crystal, space group, system, theory, remark, binding energy of the solute–vacancy pair (positive values mean binding) [eV]
WSi2, #139, "vacancy-assisted lanthanum migration, replacing silicon, with a silicon-site vacancy as its partner", DFT (r2SCAN), not checked against measurements; may not be converged with the cell's size, 2.64
RuAl, #221, "vacancy-assisted molybdenum migration, replacing aluminum, with an aluminum-site vacancy as its partner", optB86b-vdW on r²SCAN geometries, not checked against measurements; the vacancy wasn't relaxed in its final electronic state, -0.02
TaC, Fm-3m, "Li migration by the vacancy mechanism, on Ta's site, paired with a vacancy of Ta", RPBE on r²SCAN geometries, not checked against measurements; the lowest pair isn't fully relaxed; may not be converged with the cell's size, -0.22
TiN, #225, "vacancy-assisted iron migration, replacing titanium, with a titanium-site vacancy as its partner", PBEsol on r²SCAN geometries, not checked against measurements, 0.00
CuAl2, I4/mcm, "Ag migration by the vacancy mechanism, on Al's site, paired with a vacancy of Al", optB86b-vdW on r²SCAN geometries, not checked against measurements, 0.36
ZrN, Fm-3m, "Ni migration by the vacancy mechanism, on N's site, paired with a vacancy of N", DFT (r2SCAN), not checked against measurements, 0.06
HfN, #225, "vacancy-assisted cobalt migration, replacing hafnium, with a hafnium-site vacancy as its partner", DFT (r2SCAN), not checked against measurements, 0.04
NiAl, #221, "vacancy-assisted rhodium migration, replacing nickel, with a nickel-site vacancy as its partner", PBEsol on r²SCAN geometries, not checked against measurements, 0.03